We ran r²SCAN+rVV10 on CoPt₂NiAl₄ [I4mm, #107] (remark: doubtful: it includes the strain energy of another functional's geometry) and found that its E_f is -0.83 eV/atom.
When zincblende SnC is calculated with DFT (LDA), the volume per atom is 15.6 Å3/atom.
We ran PET-MAD-S 1.6 (machine-learned potential) on ordered Sn₀.₁Si₀.₉ [R3m, #160] (remark: without LO-TO splitting) and found that its highest Γ-point phonon frequency is 503 cm^-1.
We ran DFT (PBEsol) on Hf₃V₃Al₆C₁₀ [P3̄m1, #164] (biaxial ε∥ = -0.75%, (0001) plane) and found that its strain perpendicular to the (0001) plane is 0.461 %.
We ran DFT (PBEsol) on epsilon-TaN [P6̄2m, #189] (biaxial ε∥ = +1.5%, (0001) plane) and found that its D(E) averaged from about 0.2 eV below to about 0.2 eV above EF is 0.100 states/eV per atom, its ΔE vs. the undeformed cell is 10.39 meV atom⁻¹ and its average in-plane stress (tensile positive) is 10.09 GPa.
We ran RPBE on ordered Fe₃Ge₀.₅Si₀.₅ [P4/mmm, #123] and found that its calculated band-gap energy is 0.00 eV.
When ordered LiTa₀.₅Nb₀.₅O₃ [R3̄, #148] is calculated with WC, the calculated band-gap energy is 2.71 eV.
We ran DFT (PBE) on YPt₂InP [P4/nmm, #129] (at a pressure of 10 GPa) and found that its D(E) averaged from about 0.2 eV below to about 0.2 eV above EF is 0.542 states/eV per atom.